Simulation summary

TaSiC2 (R3m) | GGA-PBE | lattice parameter a 3.212 Å | c lattice constant 16.70 Å | crystal density 7.783 g/cm^3 | average nearest-neighbor distance 1.969 Å | shortest interatomic contact 1.930 Å
WAlN2 (P3m1) | GGA-PBEsol | softest optical mode frequency at q = 0 (negative if unstable) 172.4 cm⁻¹